Calculated properties

orthorhombic In$_{2}$ZnBa$_{5}$ (Pbam) / SevenNet-0 (machine-learned potential) / shear modulus (Hill average) 8.14 GPa / Young's modulus (Hill average) 21.48 GPa / Poisson's ratio (Hill average) 0.319 / longitudinal speed of sound in a polycrystal 2.523 km/s / transverse speed of sound in a polycrystal 1.301 km/s / elastic Debye temperature 124.4 K
MgZnSiGeP4 (I-4) / DFT-r2SCAN / shear modulus (Hill average) 44.59 GPa / Young's modulus (Hill average) 113.2 GPa / elastic constant C11 124.4 GPa / elastic constant C12 57.54 GPa / elastic constant C13 63.41 GPa / elastic constant C33 117.5 GPa
RbAgCdSe2 (I-4m2) / DFT-HSE06 / shear modulus (Hill average) 10.43 GPa / Young's modulus (Hill average) 27.35 GPa / elastic constant C11 57.98 GPa / elastic constant C12 9.63 GPa / elastic constant C13 12.22 GPa / elastic constant C33 36.36 GPa
triclinic NbTaFeS$_{6}$ (P1) / rVV10 / shear modulus (Hill average) 25.67 GPa / Young's modulus (Hill average) 66.07 GPa / highest zone-centre vibration of the computed cell 388.6 cm⁻¹ / energy of mixing from FeTa2S6 and FeNb2S6 in the Cm structure -0.352 meV/atom / Poisson's ratio (Hill average) 0.287